| Formula | System | Functional | Remark | Arrhenius parameter E_a of molecular desorption at 250 °C [eV] | log10(k_des/s⁻¹) for molecular desorption at 150 °C | log10(k_des/s⁻¹) for molecular desorption at 250 °C | log10(k_des/s⁻¹) for molecular desorption at 350 °C |
|---|---|---|---|---|---|---|---|
| clean TiN(100) surface | TiCl4 adsorbed on a full inhibitor layer of bis(dimethylamino)dimethylsilane (bound by SiMe2(NMe2)2 → SiC4H12N* + C2H6N*; 1.1 per nm²), less one molecule per cell,, 1.78 nm² supercell | transition-state theory on rev-vdW-DF2//r2SCAN+rVV10 | not checked against measurements; its electronic state is in doubt; with estimated vibrations | 3.91 | -28.4 | -19.5 | -13.4 |